First-principles data

[r2SCAN+rVV10] Y3S4 (C2/m, no. 12): shear modulus = 47 GPa, Young's modulus = 117 GPa
[DFT (r2SCAN)] Sc2O2Se (P6_3/mmc, no. 194): shear modulus = 72 GPa, Young's modulus = 183 GPa
[r2SCAN+U] Bi2FeO6 (P312): shear modulus = 65 GPa, Young's modulus = 168 GPa
[DFT (PBEsol)] Y4Sb3Te (Pmmm): shear modulus = 39 GPa, Young's modulus = 98 GPa
[DFT (r2SCAN)] CrBeLa3S7 (P6_3, no. 173): shear modulus = 32 GPa, Young's modulus = 82 GPa
[r2SCAN+rVV10] B2 CoAl (Pm-3m): shear modulus = 140 GPa, Young's modulus = 334 GPa [measured: Young's modulus = 294 GPa (B2)]
[DFT (r2SCAN)] Nb2ZrZnO8 (C2/c, no. 15): shear modulus = 58 GPa, Young's modulus = 153 GPa
[DFT (r2SCAN)] ScBa2O4 (I4/mmm, no. 139): shear modulus = 45 GPa, Young's modulus = 117 GPa